Simulation summary

compound & symmetry & case & functional & remark & surface formation energy [J/m²] \\
\hline
Na2S & Fm-3m & (110) surface, 6.8 Å film & LDA & - & 0.49 \\
chalcopyrite CuAlS2 & - & (110) surface, 3.7 Å film & LDA & doubtful: it includes the strain energy of another functional's geometry & 0.63 \\